Computed values

crystal & space group & system & theory & result \\
\hline
CaSrCs2Br6 & Fm-3m & - & PBEsol & electron effective mass m* 0.34 m₀ \\
scheelite-type WCaO4 & - & -3% [001] uniaxial strain & HSE06 & theoretical minimum direct band gap 5.819 eV; strain-induced change in total energy 4.176 meV/atom; uniaxial stress (+ tensile, − compressive) -3.466 GPa \\
BeZn4Se5 & I-4 & - & PBEsol & C13 53.73 GPa; C33 96.38 GPa; C44 43.95 GPa; Hill-averaged Poisson ratio 0.292; longitudinal sound speed in the polycrystalline material 4.611 km/s; shear sound speed (polycrystalline) 2.499 km/s \\
NaPSSe2 & Immm & - & PBEsol & theoretical minimum direct band gap 0.785 eV \\
BiBaRb & P63/mmc & - & r²SCAN & hole conductivity effective mass (directional harmonic mean) 0.141 m₀ \\
In3AuSb2Te2 & P-4m2 & - & r²SCAN & formation energy per atom -0.26 eV/atom \\
Sn2FeNi9 & Immm & - & PBEsol & D(E) averaged from about 0.4 eV below to about 0.4 eV above EF 1.109 states/eV per atom; DOS spin polarization near EF -20.54 %; Hill-averaged shear modulus GH 72.16 GPa; Hill Young's modulus EH 192.8 GPa; highest Γ-point phonon frequency of the simulation cell 273.9 cm⁻¹; largest single-site spin moment (m_max) 2.820 μ_B \\
Ga2NSb & Pmc21 & at 6 GPa & HSE06 & theoretical band gap Eg 0.00 eV \\
Sr2SeH2 & P-3m1 & - & HSE06+BSE & n(589 nm) with excitonic effects 2.351 \\
ZnN6 & C2 & +2% [100] uniaxial strain & mTASK & theoretical minimum direct band gap 4.763 eV \\
Mg5BaP4 & P-3m1 & - & MACE-MPA-0 (machine-learned potential) & atomic volume 22.3 Å³ per atom \\
ZrHf2SSe5 & P3m1 & at 0.5 GPa & HSE06 & theoretical band gap Eg 1.08 eV \\